Relaxed structures from a DFT study of a neutral Al atom on Si's site in H-covered Si(001)-2×1

They can include metastable forms, forms that only their symmetry keeps from distorting, and reference structures, such as a clean host or a free molecule. Many lattices were held, and may come from another functional. Learned potentials proposed many of the starting structures, and made any amorphous part.

A slab (1 Al, 48 H and 223 Si atoms, net moment 1 μB), relaxed in r2SCAN+rVV10 with the first 64 atoms held:
272
Lattice="15.3748 0 0 0 15.3748 0 0 0 32.5" pbc="T T F"
H 1.133 1.922 6
H 2.711 1.922 6
H 4.977 1.922 6
H 6.554 1.922 6
H 8.82 1.922 6
H 10.398 1.922 6
H 12.664 1.922 6
H 14.242 1.922 6
H 1.133 5.766 6
H 2.711 5.766 6
H 4.977 5.766 6
H 6.554 5.766 6
H 8.82 5.766 6
H 10.398 5.766 6
H 12.664 5.766 6
H 14.242 5.766 6
H 1.133 9.609 6
H 2.711 9.609 6
H 4.977 9.609 6
H 6.554 9.609 6
H 8.82 9.609 6
H 10.398 9.609 6
H 12.664 9.609 6
H 14.242 9.609 6
H 1.133 13.453 6
H 2.711 13.453 6
H 4.977 13.453 6
H 6.554 13.453 6
H 8.82 13.453 6
H 10.398 13.453 6
H 12.664 13.453 6
H 14.242 13.453 6
Si 0 1.922 6.968
Si 3.844 1.922 6.968
Si 7.687 1.922 6.968
Si 11.531 1.922 6.968
Si 0 5.766 6.968
Si 3.844 5.766 6.968
Si 7.687 5.766 6.968
Si 11.531 5.766 6.968
Si 0 9.609 6.968
Si 3.844 9.609 6.968
Si 7.687 9.609 6.968
Si 11.531 9.609 6.968
Si 0 13.453 6.968
Si 3.844 13.453 6.968
Si 7.687 13.453 6.968
Si 11.531 13.453 6.968
Si 0 0 8.327
Si 3.844 0 8.327
Si 7.687 0 8.327
Si 11.531 0 8.327
Si 0 3.844 8.327
Si 3.844 3.844 8.327
Si 7.687 3.844 8.327
Si 11.531 3.844 8.327
Si 0 7.687 8.327
Si 3.844 7.687 8.327
Si 7.687 7.687 8.327
Si 11.531 7.687 8.327
Si 0 11.531 8.327
Si 3.844 11.531 8.327
Si 7.687 11.531 8.327
Si 11.531 11.531 8.327
Si 5.766 -0.001 9.687
Si 9.609 0 9.681
Si 1.923 3.843 9.681
Si 5.765 3.843 9.688
Si 9.61 3.843 9.681
Si 13.454 3.843 9.686
Si 1.923 7.687 9.681
Si 5.766 7.686 9.688
Si 9.61 7.686 9.681
Si 13.454 7.687 9.686
Si 1.921 11.534 9.678
Si 5.766 11.53 9.687
Si 9.609 11.531 9.68
Si 13.455 11.534 9.683
Si 1.922 15.372 9.679
Si 13.454 15.371 9.684
Si 1.919 1.92 11.031
Si 5.766 1.921 11.047
Si 9.608 1.921 11.035
Si 13.456 1.917 11.039
Si 1.922 5.765 11.036
Si 5.766 5.765 11.048
Si 9.608 5.765 11.036
Si 13.452 5.765 11.045
Si 1.916 9.612 11.029
Si 5.765 9.609 11.047
Si 9.607 9.61 11.034
Si 13.455 9.614 11.039
Si 1.919 13.453 11.036
Si 5.762 13.453 11.047
Si 9.606 13.453 11.036
Si 13.449 13.452 11.047
Si 0.007 1.919 12.397
Si 3.834 1.915 12.394
Si 7.693 1.924 12.402
Si 11.53 1.913 12.388
Si 0.008 5.763 12.4
Si 3.839 5.764 12.403
Si 7.695 5.763 12.402
Si 11.526 5.764 12.399
Si 0.006 9.609 12.396
Si 3.831 9.616 12.39
Si 7.693 9.604 12.401
Si 11.53 9.616 12.386
Si 0.002 13.451 12.398
Si 3.833 13.453 12.399
Si 7.69 13.452 12.399
Si 11.52 13.452 12.399
Si 11.524 3.83 13.742
Si 3.819 7.698 13.746
Si 11.523 7.7 13.74
Si 3.826 -0.001 13.758
Si 7.691 0 13.758
Si 11.513 0 13.756
Si 0.008 3.84 13.755
Si 3.824 3.835 13.752
Si 7.699 3.845 13.764
Si 0.006 7.688 13.755
Si 7.698 7.684 13.762
Si 0.003 11.53 13.756
Si 3.825 11.532 13.756
Si 7.691 11.529 13.757
Si 11.512 11.53 13.755
Si 0.005 15.373 13.756
Si 5.759 0 15.095
Si 9.602 0 15.139
Si 1.919 3.84 15.141
Si 5.759 3.839 15.092
Si 9.627 3.842 15.127
Si 13.45 3.84 15.089
Si 1.918 7.683 15.14
Si 5.753 7.691 15.083
Si 9.627 7.683 15.124
Si 13.449 7.685 15.089
Si 1.913 11.528 15.137
Si 5.758 11.529 15.092
Si 9.601 11.525 15.138
Si 13.445 11.528 15.09
Si 1.914 15.371 15.138
Si 13.446 15.372 15.09
Si 5.758 1.92 16.447
Si 13.442 1.919 16.439
Si 5.684 5.772 16.403
Si 13.458 5.762 16.438
Si 5.754 9.61 16.441
Si 13.441 9.606 16.438
Si 5.755 13.452 16.44
Si 13.442 13.45 16.438
Si 1.912 1.917 16.506
Si 9.594 1.925 16.505
Si 1.899 5.762 16.509
Si 9.646 5.765 16.47
Si 1.909 9.607 16.505
Si 9.594 9.601 16.501
Si 1.911 13.449 16.504
Si 9.597 13.45 16.502
Si 3.867 1.917 17.832
Si 7.644 1.895 17.846
Si 11.552 1.916 17.826
Si 15.329 1.917 17.829
Si 3.851 5.76 17.828
Al 7.655 5.752 17.838
Si 11.574 5.757 17.81
Si 15.331 5.76 17.832
Si 3.866 9.604 17.83
Si 7.642 9.623 17.839
Si 11.55 9.602 17.825
Si 15.328 9.605 17.828
Si 3.866 13.448 17.83
Si 7.642 13.447 17.83
Si 11.553 13.447 17.827
Si 15.329 13.448 17.829
Si 3.877 3.837 19.191
Si 7.6 3.781 19.224
Si 11.553 3.84 19.18
Si 15.308 3.837 19.189
Si 3.873 7.684 19.189
Si 7.594 7.746 19.219
Si 11.553 7.677 19.177
Si 15.306 7.683 19.187
Si 3.875 11.527 19.188
Si 7.62 11.54 19.186
Si 11.562 11.524 19.182
Si 15.31 11.526 19.186
Si 3.878 15.369 19.189
Si 7.623 15.355 19.189
Si 11.563 15.369 19.184
Si 15.311 15.37 19.187
Si 1.906 3.833 20.445
Si 9.586 3.814 20.446
Si 1.903 7.683 20.445
Si 9.584 7.683 20.439
Si 1.905 11.524 20.445
Si 9.593 11.519 20.441
Si 1.907 15.367 20.446
Si 9.595 15.363 20.445
Si 13.429 3.833 20.636
Si 13.427 7.68 20.635
Si 5.747 11.522 20.646
Si 13.434 11.523 20.638
Si 5.748 15.365 20.648
Si 13.435 15.367 20.639
Si 5.742 3.809 20.663
Si 5.738 7.698 20.661
Si 9.581 5.751 21.748
Si 1.905 1.912 21.769
Si 9.604 1.903 21.776
Si 1.901 5.758 21.761
Si 1.902 9.604 21.768
Si 9.597 9.602 21.768
Si 1.9 13.445 21.765
Si 9.592 13.44 21.764
Si 13.432 1.913 22.037
Si 5.743 5.755 22.033
Si 13.427 5.757 22.029
Si 13.431 9.601 22.033
Si 5.741 13.444 22.044
Si 13.43 13.444 22.032
Si 5.732 1.902 22.063
Si 5.73 9.612 22.059
Si 0.091 1.912 23.263
Si 3.701 1.902 23.286
Si 7.783 1.907 23.266
Si 11.407 1.903 23.279
Si 0.088 5.756 23.257
Si 3.71 5.756 23.263
Si 7.779 5.753 23.258
Si 11.391 5.754 23.251
Si 0.089 9.601 23.263
Si 3.7 9.608 23.282
Si 7.781 9.598 23.263
Si 11.403 9.602 23.27
Si 0.086 13.444 23.26
Si 3.704 13.443 23.272
Si 7.782 13.441 23.264
Si 11.399 13.441 23.264
Si 0.692 3.836 24.48
Si 3.097 3.837 24.486
Si 8.388 3.833 24.48
Si 10.793 3.834 24.479
Si 0.691 7.677 24.479
Si 3.097 7.676 24.485
Si 8.387 7.674 24.478
Si 10.792 7.674 24.477
Si 0.683 11.525 24.485
Si 3.086 11.528 24.496
Si 8.39 11.519 24.483
Si 10.796 11.522 24.487
Si 0.684 15.362 24.486
Si 3.087 15.357 24.498
Si 8.391 15.361 24.486
Si 10.797 15.356 24.493
H 0.15 3.838 25.871
H 3.629 3.844 25.88
H 7.854 3.835 25.874
H 11.331 3.848 25.872
H 0.15 7.676 25.87
H 3.628 7.671 25.88
H 7.853 7.674 25.872
H 11.332 7.665 25.869
H 0.134 11.528 25.873
H 3.62 11.533 25.89
H 7.852 11.52 25.875
H 11.332 11.53 25.881
H 3.62 15.349 25.892
H 11.33 15.339 25.887
H 0.133 15.36 25.873
H 7.852 15.354 25.878

A slab (1 Al, 48 H and 223 Si atoms, net moment 1 μB), relaxed in r2SCAN+rVV10 with the first 64 atoms held:
272
Lattice="15.3748 0 0 0 15.3748 0 0 0 32.5" pbc="T T F"
H 1.133 1.922 6
H 2.711 1.922 6
H 4.977 1.922 6
H 6.554 1.922 6
H 8.82 1.922 6
H 10.398 1.922 6
H 12.664 1.922 6
H 14.242 1.922 6
H 1.133 5.766 6
H 2.711 5.766 6
H 4.977 5.766 6
H 6.554 5.766 6
H 8.82 5.766 6
H 10.398 5.766 6
H 12.664 5.766 6
H 14.242 5.766 6
H 1.133 9.609 6
H 2.711 9.609 6
H 4.977 9.609 6
H 6.554 9.609 6
H 8.82 9.609 6
H 10.398 9.609 6
H 12.664 9.609 6
H 14.242 9.609 6
H 1.133 13.453 6
H 2.711 13.453 6
H 4.977 13.453 6
H 6.554 13.453 6
H 8.82 13.453 6
H 10.398 13.453 6
H 12.664 13.453 6
H 14.242 13.453 6
Si 0 1.922 6.968
Si 3.844 1.922 6.968
Si 7.687 1.922 6.968
Si 11.531 1.922 6.968
Si 0 5.766 6.968
Si 3.844 5.766 6.968
Si 7.687 5.766 6.968
Si 11.531 5.766 6.968
Si 0 9.609 6.968
Si 3.844 9.609 6.968
Si 7.687 9.609 6.968
Si 11.531 9.609 6.968
Si 0 13.453 6.968
Si 3.844 13.453 6.968
Si 7.687 13.453 6.968
Si 11.531 13.453 6.968
Si 0 0 8.327
Si 3.844 0 8.327
Si 7.687 0 8.327
Si 11.531 0 8.327
Si 0 3.844 8.327
Si 3.844 3.844 8.327
Si 7.687 3.844 8.327
Si 11.531 3.844 8.327
Si 0 7.687 8.327
Si 3.844 7.687 8.327
Si 7.687 7.687 8.327
Si 11.531 7.687 8.327
Si 0 11.531 8.327
Si 3.844 11.531 8.327
Si 7.687 11.531 8.327
Si 11.531 11.531 8.327
Si 1.922 0.002 9.681
Si 5.765 0.002 9.687
Si 9.61 -0.001 9.68
Si 13.453 0.001 9.688
Si 1.922 3.847 9.681
Si 5.759 3.841 9.679
Si 9.615 3.839 9.674
Si 13.452 3.846 9.688
Si 1.922 7.689 9.682
Si 5.766 7.688 9.69
Si 9.607 7.687 9.686
Si 13.452 7.688 9.688
Si 1.922 11.532 9.681
Si 5.758 11.539 9.679
Si 9.614 11.535 9.676
Si 13.452 11.531 9.688
Si 1.925 1.924 11.035
Si 5.77 1.924 11.049
Si 9.611 1.921 11.037
Si 13.455 1.923 11.047
Si 1.925 5.767 11.038
Si 5.767 5.753 11.039
Si 9.608 5.752 11.031
Si 1.923 9.611 11.037
Si 5.766 9.624 11.039
Si 9.608 9.617 11.035
Si 1.924 13.454 11.035
Si 5.769 13.454 11.049
Si 9.611 13.452 11.039
Si 13.454 13.453 11.047
Si 13.451 5.767 11.05
Si 13.449 9.609 11.05
Si 0.01 1.925 12.398
Si 3.84 1.926 12.399
Si 7.698 1.91 12.403
Si 11.527 1.924 12.399
Si 7.69 5.716 12.37
Si 0.007 5.769 12.399
Si 3.841 5.772 12.399
Si 11.52 5.772 12.402
Si 0.006 9.611 12.399
Si 3.838 9.611 12.398
Si 11.52 9.606 12.405
Si 7.685 9.669 12.372
Si 0.009 13.455 12.399
Si 3.839 13.456 12.399
Si 7.696 13.469 12.405
Si 11.527 13.453 12.401
Si 7.705 3.829 13.747
Si 0.015 0.002 13.756
Si 3.837 0.004 13.756
Si 7.704 0.002 13.762
Si 11.524 0.002 13.757
Si 0.015 3.847 13.757
Si 3.839 3.849 13.756
Si 11.524 3.847 13.756
Si 0.014 7.69 13.759
Si 3.816 7.692 13.767
Al 7.723 7.684 13.767
Si 11.542 7.688 13.776
Si 0.015 11.532 13.757
Si 3.838 11.533 13.756
Si 7.704 11.549 13.751
Si 11.524 11.531 13.758
Si 1.927 0.004 15.137
Si 5.769 0.005 15.094
Si 9.616 0.003 15.142
Si 13.457 0.003 15.092
Si 1.928 3.848 15.136
Si 13.457 3.847 15.091
Si 5.773 3.851 15.089
Si 9.613 3.853 15.137
Si 1.91 7.692 15.136
Si 5.705 7.699 15.122
Si 13.469 7.69 15.092
Si 1.926 11.536 15.137
Si 5.77 11.535 15.092
Si 9.613 11.528 15.14
Si 13.456 11.533 15.092
Si 9.669 7.692 15.183
Si 5.771 1.929 16.439
Si 13.459 1.925 16.44
Si 5.767 5.771 16.444
Si 13.462 5.768 16.442
Si 5.763 9.616 16.449
Si 13.462 9.612 16.443
Si 5.77 13.456 16.44
Si 13.458 13.456 16.44
Si 1.927 1.926 16.503
Si 9.618 1.929 16.503
Si 1.93 5.769 16.504
Si 9.641 5.767 16.52
Si 1.93 9.614 16.505
Si 9.641 9.614 16.521
Si 1.926 13.457 16.504
Si 9.617 13.452 16.503
Si 3.882 1.927 17.829
Si 7.661 1.929 17.827
Si 11.573 1.927 17.831
Si 15.347 1.927 17.829
Si 3.881 5.762 17.837
Si 7.666 5.773 17.821
Si 11.584 5.756 17.846
Si 15.349 5.768 17.83
Si 3.878 9.627 17.841
Si 7.665 9.612 17.822
Si 11.583 9.627 17.847
Si 15.349 9.616 17.831
Si 3.881 13.459 17.83
Si 7.66 13.456 17.828
Si 11.572 13.457 17.832
Si 15.346 13.459 17.83
Si 3.899 0.006 19.186
Si 7.648 0.005 19.184
Si 11.589 0.005 19.187
Si 15.334 0.006 19.188
Si 3.898 3.842 19.193
Si 11.6 3.84 19.2
Si 15.337 3.847 19.19
Si 7.65 3.852 19.182
Si 3.906 7.693 19.183
Si 7.652 7.692 19.182
Si 11.594 7.691 19.187
Si 15.338 7.692 19.186
Si 3.896 11.544 19.196
Si 7.649 11.532 19.183
Si 11.599 11.544 19.201
Si 15.335 11.538 19.19
Si 1.93 0.007 20.446
Si 9.618 0.006 20.443
Si 1.929 3.846 20.45
Si 9.62 3.849 20.442
Si 1.934 7.693 20.443
Si 9.621 7.693 20.442
Si 9.619 11.537 20.443
Si 1.927 11.542 20.451
Si 5.774 0.006 20.639
Si 13.462 0.006 20.645
Si 5.777 3.849 20.639
Si 5.778 7.693 20.638
Si 13.464 7.692 20.644
Si 5.776 11.537 20.64
Si 13.469 3.843 20.652
Si 13.467 11.543 20.653
Si 1.931 1.925 21.77
Si 9.619 1.928 21.762
Si 1.934 5.772 21.764
Si 9.621 5.771 21.761
Si 1.934 9.615 21.763
Si 9.621 9.614 21.761
Si 1.929 13.463 21.771
Si 9.618 13.459 21.763
Si 5.776 1.928 22.035
Si 13.466 1.924 22.046
Si 5.776 5.771 22.034
Si 13.465 5.771 22.04
Si 5.776 9.614 22.034
Si 13.465 9.614 22.04
Si 5.775 13.459 22.035
Si 13.465 13.463 22.046
Si 0.125 1.925 23.273
Si 3.743 1.929 23.266
Si 7.81 1.926 23.262
Si 11.426 1.927 23.266
Si 0.125 5.772 23.265
Si 3.743 5.772 23.264
Si 7.81 5.77 23.261
Si 11.427 5.771 23.265
Si 0.125 9.615 23.265
Si 3.743 9.616 23.264
Si 7.81 9.614 23.261
Si 11.427 9.615 23.265
Si 0.123 13.464 23.275
Si 3.742 13.461 23.266
Si 7.809 13.459 23.263
Si 11.426 13.46 23.266
Si 0.735 0.007 24.495
Si 3.14 0.007 24.487
Si 8.412 0.005 24.482
Si 10.817 0.006 24.484
Si 8.413 3.848 24.481
Si 10.818 3.849 24.483
Si 0.731 3.851 24.485
Si 3.136 3.851 24.483
Si 0.731 7.693 24.484
Si 3.136 7.694 24.482
Si 8.414 7.692 24.48
Si 10.819 7.693 24.482
Si 0.73 11.536 24.484
Si 3.135 11.537 24.483
Si 8.413 11.536 24.48
Si 10.818 11.537 24.483
H 0.2 0.009 25.888
H 3.682 0.007 25.877
H 7.873 0.006 25.874
H 11.354 0.006 25.877
H 7.875 3.849 25.873
H 11.354 3.849 25.876
H 0.195 3.854 25.878
H 3.674 3.851 25.876
H 0.194 7.694 25.876
H 3.674 7.694 25.875
H 7.876 7.692 25.872
H 11.354 7.693 25.876
H 0.195 11.532 25.878
H 3.673 11.537 25.875
H 7.875 11.536 25.872
H 11.354 11.537 25.876

A slab (1 Al, 47 H and 223 Si atoms), relaxed in r2SCAN+rVV10 with the first 64 atoms held:
271
Lattice="15.3748 0 0 0 15.3748 0 0 0 32.5" pbc="T T F"
H 1.133 1.922 6
H 2.711 1.922 6
H 4.977 1.922 6
H 6.554 1.922 6
H 8.82 1.922 6
H 10.398 1.922 6
H 12.664 1.922 6
H 14.242 1.922 6
H 1.133 5.766 6
H 2.711 5.766 6
H 4.977 5.766 6
H 6.554 5.766 6
H 8.82 5.766 6
H 10.398 5.766 6
H 12.664 5.766 6
H 14.242 5.766 6
H 1.133 9.609 6
H 2.711 9.609 6
H 4.977 9.609 6
H 6.554 9.609 6
H 8.82 9.609 6
H 10.398 9.609 6
H 12.664 9.609 6
H 14.242 9.609 6
H 1.133 13.453 6
H 2.711 13.453 6
H 4.977 13.453 6
H 6.554 13.453 6
H 8.82 13.453 6
H 10.398 13.453 6
H 12.664 13.453 6
H 14.242 13.453 6
Si 0 1.922 6.968
Si 3.844 1.922 6.968
Si 7.687 1.922 6.968
Si 11.531 1.922 6.968
Si 0 5.766 6.968
Si 3.844 5.766 6.968
Si 7.687 5.766 6.968
Si 11.531 5.766 6.968
Si 0 9.609 6.968
Si 3.844 9.609 6.968
Si 7.687 9.609 6.968
Si 11.531 9.609 6.968
Si 0 13.453 6.968
Si 3.844 13.453 6.968
Si 7.687 13.453 6.968
Si 11.531 13.453 6.968
Si 0 0 8.327
Si 3.844 0 8.327
Si 7.687 0 8.327
Si 11.531 0 8.327
Si 0 3.844 8.327
Si 3.844 3.844 8.327
Si 7.687 3.844 8.327
Si 11.531 3.844 8.327
Si 0 7.687 8.327
Si 3.844 7.687 8.327
Si 7.687 7.687 8.327
Si 11.531 7.687 8.327
Si 0 11.531 8.327
Si 3.844 11.531 8.327
Si 7.687 11.531 8.327
Si 11.531 11.531 8.327
Si 1.922 0 9.68
Si 5.766 0 9.686
Si 9.609 0 9.68
Si 13.453 0 9.686
Si 1.922 3.844 9.68
Si 5.766 3.844 9.685
Si 9.609 3.844 9.679
Si 13.453 3.844 9.685
Si 1.922 7.687 9.68
Si 5.766 7.687 9.686
Si 9.609 7.687 9.679
Si 13.453 7.687 9.686
Si 1.922 11.531 9.68
Si 5.766 11.531 9.686
Si 9.609 11.531 9.679
Si 13.453 11.531 9.685
Si 1.922 1.922 11.034
Si 5.766 1.923 11.044
Si 9.609 1.922 11.033
Si 13.452 1.923 11.044
Si 1.922 5.766 11.033
Si 5.766 5.765 11.045
Si 9.609 5.766 11.033
Si 13.452 5.766 11.044
Si 1.922 9.609 11.034
Si 5.766 9.609 11.045
Si 9.609 9.609 11.033
Si 13.452 9.609 11.045
Si 1.922 13.453 11.034
Si 5.766 13.452 11.045
Si 9.609 13.452 11.033
Si 13.452 13.452 11.044
Si 0.005 1.922 12.396
Si 3.838 1.923 12.396
Si 7.694 1.922 12.397
Si 11.524 1.922 12.396
Si 0.006 5.765 12.395
Si 3.837 5.766 12.396
Si 7.694 5.765 12.396
Si 11.523 5.766 12.396
Si 0.006 9.608 12.396
Si 3.837 9.609 12.396
Si 7.695 9.609 12.396
Si 11.524 9.609 12.397
Si 0.005 13.451 12.396
Si 3.839 13.453 12.396
Si 7.695 13.452 12.396
Si 11.524 13.452 12.396
Si 0.007 -0.001 13.751
Si 3.836 0.001 13.753
Si 7.698 -0.001 13.753
Si 11.52 0 13.753
Si 0.009 3.844 13.754
Si 3.834 3.845 13.754
Si 7.698 3.844 13.755
Si 11.519 3.844 13.754
Si 0.009 7.686 13.754
Si 3.833 7.687 13.754
Si 7.698 7.687 13.754
Si 11.519 7.687 13.755
Si 0.009 11.528 13.754
Si 3.834 11.531 13.754
Si 7.699 11.53 13.754
Si 11.519 11.531 13.755
Si 1.92 0 15.124
Si 5.768 0 15.091
Si 9.609 -0.001 15.133
Si 13.45 -0.001 15.089
Si 1.922 3.844 15.132
Si 5.766 3.845 15.09
Si 9.609 3.845 15.136
Si 13.451 3.845 15.09
Si 1.921 7.686 15.132
Si 5.766 7.687 15.09
Si 9.608 7.687 15.135
Si 13.451 7.686 15.091
Si 1.922 11.529 15.132
Si 5.766 11.53 15.09
Si 9.609 11.529 15.136
Si 13.451 11.528 15.091
Si 5.768 1.923 16.439
Si 13.45 1.923 16.437
Si 5.766 5.767 16.441
Si 13.449 5.767 16.442
Si 5.766 9.608 16.44
Si 13.448 9.606 16.442
Si 5.768 13.451 16.439
Si 13.45 13.45 16.437
Si 1.92 1.918 16.492
Si 9.608 1.921 16.5
Si 1.921 5.766 16.5
Si 9.608 5.766 16.504
Si 1.921 9.607 16.5
Si 9.607 9.608 16.504
Si 1.919 13.456 16.492
Si 9.608 13.452 16.5
Si 3.872 1.917 17.817
Si 7.657 1.925 17.831
Si 11.562 1.925 17.827
Si 15.343 1.919 17.819
Si 3.876 5.766 17.827
Si 7.654 5.768 17.833
Si 11.56 5.77 17.835
Si 15.34 5.765 17.826
Si 3.876 9.607 17.827
Si 7.653 9.607 17.833
Si 11.559 9.604 17.835
Si 15.34 9.608 17.826
Si 7.657 13.449 17.831
Si 11.562 13.449 17.827
Si 3.872 13.456 17.817
Si 15.342 13.454 17.82
Si 3.891 -0.001 19.18
Si 7.639 0 19.184
Si 11.583 -0.001 19.178
Si 15.328 -0.001 19.179
Si 3.883 3.835 19.172
Si 7.642 3.847 19.193
Si 11.573 3.846 19.189
Si 15.328 3.838 19.176
Si 3.893 7.686 19.19
Si 7.638 7.687 19.197
Si 11.565 7.687 19.206
Si 15.322 7.686 19.184
Si 3.883 11.537 19.172
Si 7.642 11.527 19.192
Si 11.573 11.527 19.189
Si 15.328 11.534 19.176
Si 1.922 -0.001 20.439
Si 9.614 0 20.433
Si 1.919 3.84 20.437
Si 1.918 7.687 20.441
Si 1.919 11.532 20.437
Si 9.61 3.857 20.462
Si 9.595 7.687 20.479
Si 9.61 11.517 20.462
Si 5.763 -0.001 20.637
Si 13.455 -0.001 20.633
Si 5.751 3.832 20.623
Si 13.457 3.836 20.628
Si 13.451 7.686 20.643
Si 5.751 11.541 20.623
Si 13.457 11.537 20.628
Si 5.766 7.687 20.651
Si 1.922 1.92 21.759
Si 9.614 1.918 21.758
Si 1.916 5.762 21.756
Si 9.595 5.771 21.818
Si 1.917 9.611 21.757
Si 9.595 9.603 21.818
Si 1.922 13.452 21.759
Si 9.614 13.457 21.758
Si 5.763 1.919 22.032
Si 13.456 1.919 22.029
Si 5.744 5.741 22.019
Si 13.46 5.75 22.023
Si 5.744 9.633 22.019
Si 13.46 9.623 22.023
Si 5.763 13.454 22.032
Si 13.456 13.454 22.028
Si 0.112 1.919 23.259
Si 3.729 1.92 23.262
Si 7.804 1.897 23.253
Si 11.424 1.918 23.258
Si 7.729 5.67 23.296
Si 0.111 5.76 23.258
Si 3.721 5.759 23.258
Si 11.452 5.766 23.282
Si 0.111 9.612 23.259
Si 3.722 9.614 23.258
Si 11.452 9.608 23.282
Si 7.73 9.704 23.296
Si 0.112 13.452 23.259
Si 3.729 13.452 23.262
Si 7.804 13.476 23.254
Si 11.424 13.456 23.258
Al 8.578 7.686 24.266
Si 3.121 -0.001 24.48
Si 8.41 -0.001 24.479
Si 10.814 -0.001 24.481
Si 0.714 3.84 24.48
Si 3.118 3.841 24.481
Si 8.418 3.784 24.488
Si 10.823 3.836 24.484
Si 0.714 7.686 24.473
Si 3.121 7.686 24.471
Si 0.714 11.532 24.48
Si 3.118 11.532 24.481
Si 10.823 11.538 24.484
Si 8.418 11.589 24.489
Si 0.716 15.373 24.479
Si 11.023 7.687 24.565
H 3.656 -0.001 25.874
H 7.868 -0.001 25.87
H 11.352 -0.001 25.874
H 0.175 3.839 25.872
H 3.657 3.844 25.873
H 7.888 3.771 25.883
H 11.35 3.816 25.881
H 0.182 7.686 25.868
H 3.654 7.686 25.866
H 11.664 7.688 25.911
H 0.175 11.533 25.872
H 3.657 11.53 25.873
H 7.889 11.602 25.884
H 11.351 11.558 25.881
H 0.179 15.373 25.871
